YGeS(100) slab (I4/mmm, tetragonal), 7.5-Å-thick slab by DFT (LDA) => average DOS within approximately ±0.2 eV of the Fermi level 0.473 states/eV per atom